Hf3SnO8 (space group P-43m, #215) by DFT (PBEsol) (remark: doubtful: two programs disagree under PBEsol) -> C11 405.0 GPa, C12 153.8 GPa, v_t (polycrystal) 2.489 km s⁻¹
TiNbNi2Zn2, thin film exposing the (10-10) face, thickness ≈ 15 Å, Pd substituted for the outermost Ni by DFT (PBEsol) -> vacuum work function 4.81 eV
MgLaAu2Zn2 (space group P-3m1, #164) by MACE-MPA-0 (machine-learned potential) -> formation energy per atom -0.58 eV per atom
CrMnAl2 (110) (space group P4mm, #99), 8.2 Å thin film by HSE06 hybrid DFT -> vacuum work function 4.77 eV
CoMoAs2 (10-10) (space group P63/mmc, #194), 8.9 Å thin film by DFT (PBEsol) -> vacuum work function 4.81 eV
ReO2F3 (rhenium dioxide trifluoride) (space group P21/c, #14), Cl_O (site 2 of 2), substituted fraction x = 1/16 by r2SCAN meta-GGA -> net spin magnetisation per cell 1 Bohr magnetons
Cu2CdSiSe3Te (010) (space group Cm, #8), 8.2 Å thin film by rev-vdW-DF2 -> computed direct gap E_g,dir 1.265 eV
Hf2GeN (11-20) (space group P63/mmc, #194), 4.8 Å thin film by r2SCAN meta-GGA -> specific surface energy 1.75 J/m²
Hf4NbN5 (001) (space group I4/m, #87), 9.0 Å thin film by DFT (PBEsol) -> specific surface energy 1.73 J/m²
NiAu4Cu5 (110) (space group P4/mmm, #123), 4.1 Å thin film by AM05 -> vacuum work function 5.07 eV
La2PbTiO6 (space group R3, #146) by r2SCAN meta-GGA -> a 5.920 Å, unit-cell edge length c 15.33 Å
Ba5SrLa2In8 (space group I4/mmm, #139) by DFT (PBEsol) (remark: doubtful: the cell and its end members may not have kept one structure) -> enthalpy of mixing ΔH_mix from the P4/mmm end members Sr3LaIn4 and Ba3LaIn4 -4.761 meV per atom
Ca3Mg4Y2 (10-10) (space group P-3m1, #164), 9.5 Å thin film by HSE06 hybrid DFT -> vacuum work function 2.92 eV
In6SnP4As2Sb (space group C2), close pair by HSE06 hybrid DFT -> computed widest band gap in the vicinity of the Fermi level 0.219 eV, computed occupied-unoccupied gap 0.000 eV
Y2Sc2GaN5 (space group R3m, #160), C_N (next to 3 Ga and 3 Y), substituted fraction x = 1/15 by mTASK -> net spin magnetisation per cell 1 Bohr magnetons, largest atomic spin magnetic moment 0.358 Bohr magnetons
A15 V3Co, Ca_V, substituted fraction x = 1/24 by HSE06 hybrid DFT -> density of states N(E) averaged over approximately E_F ± 0.4 eV 0.477 states/eV per atom